Computed values

optB88-vdW//rev-vdW-DF2 run on ligand-dissociation step Ir(acac)(CO)2* → Ir(acac)(CO)* + CO* over Ir(100), acac: acetylacetonate (remark: this method puts whole depositions too far uphill) finished: reaction energy at infinite separation of the adsorbed species = -0.69 eV